At the HISS level, the point defect $\mathrm{Sr_{Ba}}$ in BaRh$_{3}$Ge$_{2}$ (space group P6/mmm) (1 in 6) shows a density of states N(E) averaged over approximately E$_{F}$ ± 0.4 eV of 0.256 states/eV per atom.

At the r2SCAN+SOC level, a neutral Pd vacancy in Pt2PdGe (space group Fmmm) (32-atom cell, from the pure elements) shows a defect formation energy of 0.98 eV.

At the hybrid DFT (HSE06) level, a (100) film of HfZrTa2Si2 (about 8 Å thick, with Ti for the outermost Ta) shows a theoretical band-gap energy of 0.00 eV.

According to DFT (r2SCAN), the point defect $\mathrm{Sn_{Si}}$ in AlSiCN (space group P3m1) (1 in 18) has an energy of substitution of 3.33 eV.

At the DFT (r2SCAN) level, the point defect $\mathrm{Br_{Se}}$ (next to 1 In and 2 Sb) in Ba$_{2}$InSbSe$_{5}$ (space group P2$_{1}$) (1 in 20) (remark: doubtful: the cells may differ in a second way, such as a distortion that only some of them made, so their differences needn't come from the stated change) shows a unit-cell edge length a of 4.449 Å, a length of lattice vector b of 13.23 Å, a cell length c of 9.781 Å, an average distance from the impurity site to the 3 nearest atoms of 3.377 Å and a per-atom volume change ΔV/V$_{0}$ of 1.702 %.

According to r2SCAN+SOC, the point defect $\mathrm{P_{As}}^{0}$ (site 4 of 5) in In$_{7}$GaP$_{3}$As$_{5}$ (space group P1) (32-atom cell) has a theoretical largest spacing between adjacent energy levels near the Fermi level of 0.405 eV and a theoretical highest occupied to lowest unoccupied eigenvalue gap of 0.405 eV.

At the DFT (r2SCAN) level, the point defect $\mathrm{Ir_{Ni}}^{0}$ (next to 2 Ir, 6 Ni and 4 Rh) in IrRh$_{2}$Ni$_{5}$ (space group I4/mmm) (32-atom cell, from the pure elements) shows a defect formation energy of -0.01 eV.

At the DFT (r2SCAN) level, CaCd$_{3}$O$_{2}$S$_{2}$ (space group Pmm2) shows a ΔE$_{f}$ of -1.42 eV per atom.

At the HSE12s level, Ni substituting for Rh in YRhAl4Ge2 (space group R-3m) (1 in 4) shows a density of states N(E) averaged over approximately E$_{F}$ ± 0.4 eV of 0.210 states/eV per atom.

According to DFT (r2SCAN), alpha-cristobalite BeF$_{2}$(001) (6.6 Å film) has an ionization potential (IP) of 9.82 eV.

According to DFT (r2SCAN), ZrNbW2N4 (space group P-6m2) has a ΔE$_{f}$ of -0.81 eV per atom.

According to hybrid DFT (HSE06), the point defect $\mathrm{Nb_{V}}$ in A15 V$_{3}$Pd (1 in 24) has an energy of substitution of 0.15 eV.

According to SOGGA, double perovskite La$_{2}$CoMnO$_{6}$(010) (space group P2$_{1}$/c) (10.8 Å film) (remark: doubtful: it includes the strain energy of another functional's geometry) has a surface energy γ of 1.27 J/m².

According to HISS, SrCa$_{2}$Au$_{3}$(110) (space group P4/mmm) (7.7 Å film) has a vacuum work function of 2.73 eV.

At the hybrid DFT (HSE06) level, the (110) surface of IrCoGa2 (space group P4/mmm) (4.2 Å film) shows a magnetization M of 0.34 μB/atom.

According to DFT-LDA, the point defect $\mathrm{Ti_{i}}^{0}$ in TiSn$_{3}$S$_{8}$ (space group R$\bar{3}$m) (24-atom cell) (remark: doubtful: a label or description may not fit the structure that was computed) has a theoretical highest occupied to lowest unoccupied eigenvalue gap of 0.000 eV.

At the hybrid DFT (HSE06) level, the (11-20) surface of CrCdO6I (space group P312) (5.1 Å film) (remark: not the ground state) shows a surface energy γ of 0.78 J/m².

At the DFT-LDA level, Cu7GaSi2 (space group I4/mmm) shows a density of states N(E) averaged over approximately E$_{F}$ ± 0.2 eV of 0.285 states/eV per atom.

At the MACE-MPA-0 (machine-learned potential) level, the (110) surface of La2FeGe4 (space group Amm2) (7.6 Å film) shows a surface energy γ of 1.02 J/m².

According to PBEsol+DMFT, FeIr$_{2}$Ni(100) (space group I$\bar{4}$m2) (7.3 Å film) has a theoretical band-gap energy of 0.00 eV.

According to HSE06+D3(BJ), the point defect $\mathrm{Cl_{Se}}$ (site 2 of 5) in TaSn$_{4}$Se$_{10}$ (space group P$\bar{3}$m1) (1 in 30) has a density of states N(E) averaged over approximately E$_{F}$ ± 0.4 eV of 0.209 states/eV per atom.

At the HLE16 level, Ba$_{2}$SiO$_{4}$(010) (space group P2$_{1}$/m) (5.7 Å film) shows an electron affinity (EA) of 1.38 eV.

According to DFT (r2SCAN), the point defect $\mathrm{Sn_{Sb}}$ (next to 2 Ga and 2 In) in InGa$_{4}$P$_{2}$Sb$_{3}$ (space group Cm) (1 in 9) has an energy of substitution of 0.61 eV.

According to HSEsol+SOC, the (100) surface of GaAlSb2 (space group Pmn21) (13.0 Å film) has a theoretical lowest direct bandgap of 1.483 eV.

According to r2SCAN+rVV10, a neutral H interstitial in Zr3Ru2Si4 (space group C2/m) (27-atom cell, from the pure elements) has a defect formation energy of 0.17 eV.

According to hybrid DFT (HSE06), ordered Ga$_{0.6}$Al$_{0.4}$As (space group I$\bar{4}$m2) has a theoretical largest spacing between adjacent energy levels near the Fermi level of 1.842 eV and a theoretical highest occupied to lowest unoccupied eigenvalue gap of 1.842 eV. As measured, Ga0.6Al0.4As (alloy, F-43m) has a band gap of 1.92 eV (film, 296 K, band-edge photoluminescence peak energy, composition by AES).

According to DD-r2SCANH, AgBiCr$_{2}$O$_{8}$ (space group I$\bar{4}$) has a theoretical largest spacing between adjacent energy levels near the Fermi level of 2.625 eV and a theoretical highest occupied to lowest unoccupied eigenvalue gap of 2.625 eV.

At the SOGGA level, the point defect $\mathrm{Ir_{Mg}}$ in MgLa$_{2}$GeO$_{6}$ (space group R$\bar{3}$) (1 in 4) shows a total spin moment m$_{s}$ of the cell of 0.999 μ_B and a largest local spin magnetic moment μ$_{spin}$ of 0.599 μ_B.

According to MGGAC, TaWCr$_{2}$(110) (space group Fm$\bar{3}$m) (4.3 Å film) has a vacuum work function of 4.63 eV.

At the DFT (r2SCAN) level, TaNb$_{2}$Si$_{5}$Ge (space group P1) shows a density of states N(E) averaged over approximately E$_{F}$ ± 0.4 eV of 0.290 states/eV per atom, a Hill-averaged shear modulus G$_{H}$ of 146.6 GPa, a polycrystalline Young's modulus (Hill) of 347.1 GPa, an excess enthalpy over a mechanical mixture of C222 TaNb$_{2}$Ge$_{6}$ and C222 TaNb$_{2}$Si$_{6}$ of 10.26 meV per atom, a Poisson's ratio (Voigt–Reuss–Hill average) of 0.183 and a longitudinal sound speed in the polycrystalline material of 7.226 km/s.

At the DFT-LDA level, the (001) surface of Tl2HgBr4 (space group C2/m) (14.8 Å film) shows an ionization potential (IP) of 5.90 eV.

According to DFT (r2SCAN), Y2Sc4P2As3Sb (space group Cm) has a bulk modulus K of 85 GPa.